Calculated properties

short-circuited Pt(111)/wurtzite ZnO(0001)/Pt(111) capacitor, 8 cation layers thick, fcc Pt strained to match the film, abrupt interfaces, single domain by LDA on r2SCAN+rVV10 geometries (remark: not checked against measurements; carriers spilled into the film in r2SCAN+rVV10, so barriers and fields reflect a pinned band edge, not the interface) → internal electric field along the film normal (positive along the polarization) 3.2 MV/cm
gas-phase dissociation Sb(CF3)2⁺ (rearranged) → Sb(CF3) + CF3⁺ by ωB97M-V//ωB97X-D3(BJ) (remark: not checked against measurements) → dissociation energy D_0 2.57 eV
diamond cubic Si (space group Fd-3m), Ga on Si's site next to a vacancy of Si, net spin 1 μB at charge 0 and 2 μB at charge -1 by HISS (remark: the spin is unsure; this method missed its lab check) → (0/-) level relative to the valence band maximum 0.80 eV, (0/-) level's depth below the conduction band minimum 0.61 eV
a-In–Ga–Zn–O with cation ratio In:Ga:Zn = 1:1:2, Ga atom (neighbours O at 1.83, 1.85 and 1.88 Å; nearest metal Ga at 2.97 Å; 1.94 Å from the defect) with the most spin in its sphere at an O vacancy (charge +1; the missing O was bonded to 1 Ga and 2 Zn; nearest metals Ga at 1.9 Å, Zn at 2.1 Å, Zn at 2.5 Å, Zn at 3.2 Å and Ga at 3.3 Å) by HSE06 on r2SCAN geometries (remark: not checked against measurements; a learned potential made the glass; this method's Ga and In couplings were 30 to 70% too small in two measured radicals; the isotropic part lacks core polarization; this form is never the stable one in HSE06) → a_iso for ⁶⁹Ga 1927 MHz, smallest-magnitude principal value of the ⁶⁹Ga hyperfine tensor 1855 MHz, intermediate-magnitude principal value of the ⁶⁹Ga hyperfine tensor 1857 MHz, ⁶⁹Ga hyperfine coupling Azz (largest-magnitude principal value) 2069 MHz
a-In–Ga–Zn–O with cation ratio In:Ga:Zn = 5:1:6, O atom (bonded to 4 In; 2.81 Å from the defect) at an O vacancy holding one H (charge -1; as H on metal; the missing O was bonded to 2 In and 2 Zn; nearest metals Zn at 1.8 Å, In at 2.0 Å, Zn at 2.3 Å, In at 2.7 Å and In at 3.7 Å) by HSE06 on r2SCAN geometries (remark: such values missed their lab check; a learned potential made the glass; it may ionize in a larger cell; metals trap two of the electrons, and in HSE06 such forms are almost never as stable as charge +1) → nuclear quadrupole coupling constant C_Q of ¹⁷O 4.65 MHz
beta-Si3N4, silver-on-silicon substitution (AgSi), net magnetization 2 μB (q = -1), 1 μB (q = -2) by HISS (remark: from an extrapolated curve; such barriers missed their lab check, and real ones can be far lower) → classical barrier for hole capture at charge state -2 (configuration-coordinate diagram) 1.21 eV
wz-GaN:Be,Si with 12.5% Be and 12.5% Si as percentages of all cation sites, unstressed single-domain crystal, disorder represented by a single Ga36Be6Si6N48 quasirandom cell by LDA (remark: not checked against measurements) → elastic constant C11 381 GPa, elastic constant C12 135 GPa, elastic constant C13 99 GPa, elastic constant C33 407 GPa, elastic constant C44 103 GPa
amorphous In-Zn-O with In:Zn = 1:3, Zn atom (bonded to 4 O; 2.86 Å from the defect) at an O vacancy holding one H (charge -1; as H on metal; the missing O was bonded to 1 In and 3 Zn; nearest metals Zn at 1.9 Å, Zn at 2.0 Å, Zn at 2.1 Å, In at 2.1 Å and Zn at 3.0 Å) by r²SCAN (remark: not checked against measurements; a learned potential made the glass; it may ionize in a larger cell; metals trap two of the electrons, and in HSE06 such forms are almost never as stable as charge +1; without the cell's charged background, about 0.2 eV higher per unit of positive charge; with the core hole its sign may differ) → Zn 1s binding energy shift in the initial-state approximation, relative to the Zn mean in the pristine film 0.43 eV, Zn 1s binding energy shift in the initial-state approximation, relative to the same atom without the defect 0.12 eV
the reactant complex of the gas-phase oxidative addition RhCp(CO) + HI → RhHCpI(CO), singlet by ωB97X-D3(BJ) → d(I–H) for the bond broken by the reaction 1.62 Å, I-H Mayer bond order (bond broken by the reaction) 0.94, d(Rh–I) for the bond formed by the reaction 2.57 Å, Mayer bond order for the rhodium–iodine bond established in the course of the reaction 0.63, d(Rh–H) for the bond formed by the reaction 3.37 Å, Mayer bond order for the rhodium–hydrogen bond established in the course of the reaction 0.02
Al_Sc at the Al3Sc(111)//Ru(0001) CSL interface, substituting on the most compressed Sc site, one antisite atom per 0.87 nm², matched at 3:13 surface cells, rotated by 16.1°, Ru strained by 2.7% and 2.7% by r²SCAN (remark: not checked against measurements; an idealized interface, with no sites tried inside the Ru) → ΔE_seg from a substitutional site in bulk Al3Sc (negative = attractive) -1.47 eV
a-HfO2 (6.7 OH/nm²), reaction O-[C3H9Si]* + Hf(MeCp)2Me2 → O-Hf(MeCp)2Me* + [C3H9Si]Me (Hf(MeCp)2Me2 = dimethylbis(methylcyclopentadienyl)hafnium) at a full inhibitor layer of (dimethylamino)trimethylsilane (bound by SiMe3(NMe2) + H* → SiC3H9* + C2H7N; 2.5 per nm²), less one molecule per cell,, 1.19 nm² surface unit cell by optB88-vdW//r2SCAN+rVV10 (remark: not checked against measurements; one patch of a glass that a learned potential made) → ΔEr for forming the adsorbed products from the non-interacting reactants -0.11 eV, energy of the separated products relative to the separated reactants -1.18 eV
gas-phase ion-pair formation e⁻ + PHEt → PH⁻ + C2H5⁺ + e⁻ by B2GP-PLYP-D3(BJ)//ωB97X-D3(BJ) (remark: not checked against measurements) → thermodynamic threshold (T = 0 K) 9.88 eV